Simulation summary

## Ru(CH3C(O)CHC(CH2)O)(acac)2 adsorbed on Ru(0001) precovered with 15.7 Si per nm², 1.59 nm² cell, acac: acetylacetonate
rev-vdW-DF2 results
remark: the search may have missed a lower arrangement of the layer
shortest Ru–Si bond length between adsorbate and surface: 2.36 Å
shortest O–Si bond length between adsorbate and surface: 1.67 Å
shortest C–Si bond length between adsorbate and surface: 1.92 Å
longest intra-adsorbate C-C bond length: 1.55 Å
max. Ru-O bond length (adsorbate): 2.29 Å
max. C-O bond length (adsorbate): 1.48 Å

## RuH₂(PF₃)₂ on Ru/Si-terminated RuSi(110) (CsCl prototype)
rev-vdW-DF2 results
shortest Ru–Si bond length between adsorbate and surface: 2.45 Å
minimum Ru-Ru bond length between adsorbate and surface: 2.88 Å
shortest H–Ru bond length between adsorbate and surface: 1.90 Å
Ru–P bond length in the adsorbate: 2.21 Å
max. F-P bond length (adsorbate): 1.59 Å
Ru–H bond length in the adsorbate: 1.76 Å